Computed values

We ran r2SCAN+SOC on the (101) surface of Pd3Al (I4/mcm) (8.9 Å film) and found that its work function φ is 4.79 eV.

We ran BEEF-vdW on the (010) surface of Nb2NiAs (P21/m) (7.2 Å film) and found that its work function φ is 4.13 eV.

When a 2D sheet of monoclinic Sn₄VSe₁₀ (C2/m) (1 layer) is calculated with WC, the work function φ is 5.61 eV.

When CrB-type YGe(100) surface (Cmcm) (10.6 Å film) is calculated with r²SCAN, the work function φ is 3.81 eV.